DFT (r2SCAN) predicts that Ti$_2$Sr$_3$O$_6$ (space group I4/mmm) has an E$_f$ of -3.15 eV per atom.

an optimally tuned hybrid (PBE-based) gives zircon-type hafnium(IV) silicate a tuned SR EXX fraction of 31.9 % and a spread of the WF selected for tuning of 0.98 Å².

r²SCAN+rVV10 gives a (221) slab of In$_{32}$GeP$_{31}$ (space group P-43m) a surface energy of 1.05 J m-2.

HSE06+D3 predicts that CdAl4As4Se (space group R3m) has a calculated smallest direct gap of 2.59 eV, a calculated electronic band gap E$_g$ with SOC included of 2.07 eV, a density of 4.32 g/cm^3 and an energy relative to competing phases of 10 meV per atom.

DFT (r2SCAN) predicts that the (103) surface of La4SiO2 (space group I4/mmm) has a surface energy of 0.76 J m-2.

DFT (r2SCAN) predicts that a (131) slab of Cr$_2$VC (space group Cmcm) (spin-paired calculation) has a surface energy of 3.22 J m-2.

r²SCAN+rVV10 gives Zn3TeSe2 (space group Imm2) a modulus of rigidity of 28 GPa and a tensile modulus of 73 GPa.

DFT (r2SCAN) predicts that a (210) slab of PtScP (space group Pnma) has a WF of 3.96 eV.

r²SCAN+rVV10 predicts that the (110) surface of Cd3Zn2TeSe4 (space group Imm2) has a surface energy of 0.58 J m-2.

r²SCAN+rVV10 gives ScCu$_2$Te$_3$ (space group C2/m) an E$_f$ of -0.64 eV per atom.

RPBE predicts that a (001) slab of IrLi (space group Pmmn) has an adsorption energy of atomic hydrogen at the GGA-RPBE level of -0.13 eV, a RPBE E$_{ad}$(CO) of -2.199 eV and an E$_{ads}$(H) − E$_{ads}$(CO) (RPBE) of 2.07 eV.

DFT (r2SCAN) predicts that NaCl-type holmium monobismuthide (remark: 4f moments left out) has a magnetic moment of 0.00 μB per atom.